orthorhombic La2NTe in Cccm, neutral Te monovacancy, calculated in a cell of 32 atoms by r2SCAN -> average displacement of first-nearest-neighbor atoms away from the defect site -0.023 angstrom, largest host-atom relaxation distance 0.199 angstrom